First-principles data

[hybrid DFT (HSE06)] orthorhombic Hg2CdS3 (Cmc21): calculated direct band gap = 1.03 eV, calculated SOC-corrected band gap = 1.02 eV, calculated smallest direct gap including spin–orbit coupling (SOC) = 1.02 eV
[hybrid DFT (HSE06)] Sr2Pd4BiSb3 (P-4m2): calculated band gap Eg = 0.00 eV
[DFT (r2SCAN)] tetragonal LaNiGe3 (I4mm): plasma energy ħω_p = 4.59 eV, vF,rms = 8.36 ×10⁵ m/s, product of electrical resistivity ρ and carrier mean free path λ = 20.2 ×10⁻¹⁶ Ω m², lowest plasma frequency ωp = 2.61 eV, largest intraband plasma frequency = 5.31 eV, best-axis ρλ = 15.7 ×10⁻¹⁶ Ω m²
[r2SCAN+rVV10] C4H10N2O (P21/c): EFG tensor eigenvalue Vzz for O = -12.0 ×10²¹ V/m², EFG asymmetry parameter η at the O site = 0.98, abs(CQ) for O = 7.44 MHz, highest-frequency O NQR line = 1.98 MHz
[DFT (r2SCAN)] tetragonal AgCu2PSe4 (I-42m): stiffness coefficient c11 = 84.4 GPa, stiffness coefficient c12 = 57.8 GPa, stiffness coefficient c13 = 54.9 GPa, stiffness coefficient c33 = 75.5 GPa, stiffness coefficient c44 = 23.2 GPa, stiffness coefficient c66 = 33.8 GPa
[DFT (r2SCAN)] LaNi2Ga (R-3m): EFG tensor eigenvalue Vzz for La = -10.7 ×10²¹ V/m², EFG asymmetry parameter η at the La site = 0.00, abs(CQ) for La = 53.5 MHz, highest-frequency La NQR line = 11.5 MHz, EFG tensor eigenvalue Vzz for Ni = 5.62 ×10²¹ V/m², EFG asymmetry parameter η at the Ni site = 0.00
[DFT (r2SCAN)] orthorhombic Sc2Pt4AlGe (Amm2): formation enthalpy = -1.14 eV/atom
[r2SCAN+rVV10] orthorhombic SrIn2Se4 (Fddd): hole effective mass along the a axis = 0.71 m_e, b-axis hole mass mh,b = 1.1 m_e, hole effective mass along c = 1.9 m_e